First-principles data

## TiPt₃Si₃Ge (Pm)
r²SCAN+SOC results
DOS within ~0.4 eV of E_F: 0.462 states/eV per atom

## MgFe₂Pd₉ (P4/mmm), chromium atom occupying an iron lattice site (Cr_Fe), 1 in 8
PBEsol results
DOS within ~0.4 eV of E_F: 0.889 states/eV per atom
spin polarisation near the Fermi level: -12.32 %
net spin magnetization integrated over the cell: 32.65 Bohr magnetons
maximum spin magnetic moment on a single atom: 3.307 Bohr magnetons

## ThIrAl (P31m), ruthenium atom occupying an iridium lattice site (Ru_Ir) (next to 3 Al and 6 Th), 1 in 9
r2SCAN results
DOS within ~0.4 eV of E_F: 0.593 states/eV per atom

## BaAuZn2Ga (I4mm), Ca substituting for Ba, 1 in 5
HISS results
DOS within ~0.4 eV of E_F: 0.369 states/eV per atom

## Sc5Co2As (Fmmm), P substituting for As, 1 in 4
PBEsol results
DOS within ~0.4 eV of E_F: 1.014 states/eV per atom

## Ti₂GeN (R-3m)
HSE06 results
DOS within ~0.4 eV of E_F: 0.487 states/eV per atom

## Cu₃NiTe₄ (P-43m)
AM05 results
DOS within ~0.4 eV of E_F: 0.677 states/eV per atom

## ZrNb₃CN₃ (P3m1), oxygen atom occupying a nitrogen lattice site (O_N) (site 1 of 3), 1 in 12
MS-B86bl results
DOS within ~0.4 eV of E_F: 0.360 states/eV per atom

## Sc2RhPd (P4/mmm)
PBEsol results
DOS within ~0.4 eV of E_F: 0.616 states/eV per atom

## Nb₂CuSn (P4/mmm)
optPBE-vdW results
DOS within ~0.4 eV of E_F: 0.506 states/eV per atom

## C15 LaPt₂, nickel atom occupying a platinum lattice site (Ni_Pt), 1 in 16
PBEsol results
DOS within ~0.4 eV of E_F: 0.510 states/eV per atom

## IrAl₃ (P6₃/mmc)
rev-vdW-DF2 results
DOS within ~0.4 eV of E_F: 0.221 states/eV per atom